{"compound": "ordered Ta₀.₁₂₅Nb₀.₈₇₅N", "space_group": "Pmm2", "system": "+1.5% [010] uniaxial strain", "method": "DFT (PBEsol)", "D(E) averaged from about 0.4 eV below to about 0.4 eV above EF [states/eV per atom]": 0.197, "strain energy per atom [meV atom⁻¹]": 3.904, "σ_uniaxial (tensile > 0) [GPa]": 8.492}
{"compound": "Li2NiH4", "space_group": "I4/mmm", "method": "DFT (r2SCAN)", "G_Hill [GPa]": 16.00, "Young's modulus (Voigt–Reuss–Hill average) [GPa]": 41.50, "C11 [GPa]": 99.39, "C12 [GPa]": 3.91, "C13 [GPa]": 5.82}
{"compound": "Sn₂InAgLi₄", "space_group": "R3̄m", "method": "DFT (PBE)", "mean atomic volume [A^3/atom]": 18.6}
{"compound": "Zn₆HgCdS₈", "space_group": "P3m1", "method": "DFT (LDA)", "orientationally averaged effective hole mass (harmonic average) [m_e]": 0.407}